Calculated properties

SrPbBr3Cl (Pmm2) was studied in DFT-r2SCAN (remark: doubtful: the cell and its end members may not have kept one structure), where its enthalpy of mixing ΔH_mix from the P4/mmm end members SrPbCl4 and SrPbBr4 equals 6.107 meV per atom.

PbSrBr2Cl2 (P-4m2, No. 115) was studied in DFT-PBEsol (remark: doubtful: the cell and its end members may not have kept one structure), where its enthalpy of mixing ΔH_mix from the P4/mmm end members SrPbCl4 and SrPbBr4 equals 10.75 meV per atom.